First-principles data

## cubic Zr4Ru7Si6 (Im-3m), V_Ru× defect (12-fold site), pure-element reservoirs, 34-atom supercell
DFT-r2SCAN results
E_f: 1.94 eV